Ca3CoRhO6 (#15) by r²SCAN+U -> effective mass of electrons 8.40 m_0